DFT results

Ba2HfTiRh2P4 (C222) by LDA => density of states within about 0.4 eV of the Fermi level 0.456 states/eV per atom
Fr2Li2ZnCuPo4 (C222, no. 21) by BLYP => density of states within about 0.4 eV of the Fermi level 0.474 states/eV per atom
WRuPtPd (Pmmm, no. 47) by PBEsol (remark: without LO-TO splitting) => highest zone-center phonon frequency 207 cm⁻¹
RbNaZnS2 (C2/c, no. 15) by PBEsol => static dielectric constant 10.3
PbAl4Sb4S (R3m, no. 160) by TASK => mean electron effective mass 0.53 electron masses
Mg2Ge (P4/nmm, no. 129) by r²SCAN => resistivity from phonons at 300 K (in the basal plane) 33.40 μΩ cm, resistivity from phonons at 300 K (along c) 83.79 μΩ cm, electron-phonon coupling constant λ 0.600, electrons' mean free path at 300 K 5.707 nm
BeAg2Br4 (I-42m, no. 121) by PBEsol => mean electronic relative permittivity 3.908, long-wavelength refractive index (mean over directions) 1.977, birefringence (extraordinary less ordinary index) -0.004
Ca3PBr3 (Pm-3m, no. 221) by HSE06 => lowest optical phonon at the zone centre (negative if imaginary) 42.81 cm⁻¹
PtPd3Ge2Si2 (Amm2, no. 38) by LDA (remark: doubtful: it includes the strain energy of another functional's geometry) => formation energy -0.47 eV per atom
Zr3Ga (Pm-3n) by SG4 (remark: without LO-TO splitting) => highest zone-center phonon frequency 251 cm⁻¹
CaIr2SiGe (I4mm), +1% biaxial strain in the (100) plane by r²SCAN => volume 17.5 Å³ per atom
Cd4MgHgSe5Te (Cm, no. 8) by HSE06 => calculated band gap 1.28 eV
In2GaAlP4 (Pm, no. 6), uniaxial strain ∥ [010]: -2% by HSE06 => volume 22.8 Å³ per atom
PrAgGa2Al (I-4m2) by PBEsol+SOC => density of states within about 0.2 eV of the Fermi level 1.702 states/eV per atom, largest spin moment on one atom 1.962 μB, largest orbital moment on one atom, in size 1.525 μB
Pt3TeS3Se2 (Cm, no. 8) by r²SCAN+D3(BJ) => volume 20.1 Å³ per atom
CaPdN (P4/mmm, no. 123) by PBEsol => volume 15.9 Å³ per atom
Cd3HgSe4 (R3m, no. 160) by HSE12s => calculated band gap 0.98 eV
TiCu4Al3 (I4/mmm) by rVV10 => volume 13.8 Å³ per atom
Au2HgGeTeSSe2 (P1) by r²SCAN (remark: doubtful: it relaxed to a cell whose proportions differ from the given one's by over 8%) => formation energy -0.13 eV per atom
IrPtSi2 (Pmn21) by vdW-DF-cx (remark: doubtful: it includes the strain energy of another functional's geometry) => formation energy -0.71 eV per atom
BaSr3Ni4Si4 (I4mm, no. 107), (100) biaxial strain, ε = +1.5% by r²SCAN => lowest optical phonon at the zone centre (negative if imaginary) 67.15 cm⁻¹
Y4AsP2Se (P2/m, no. 10), (001) biaxial strain, ε = -0.75% by r²SCAN (remark: without LO-TO splitting) => highest zone-center phonon frequency 311 cm⁻¹
WCo2B4 (Immm, no. 71) by r²SCAN => electron-phonon coupling constant λ 0.161, electrons' mean free path at 300 K 16.95 nm
TaPt (Cmcm, no. 63), (010) biaxial strain, ε = +3% by BEEF-vdW => density of states within about 0.2 eV of the Fermi level 0.935 states/eV per atom, mean Fermi velocity 3.145 10⁵ m/s, energy relative to the unstrained cell 28.50 meV/atom, mean in-plane stress, positive in tension 8.643 GPa